Calculated properties

With r2SCAN, we obtain for magnesium carbonate in P321, trigonal (-1% [0001] uniaxial strain) a mean transverse strain ε_trans of 0.175 %.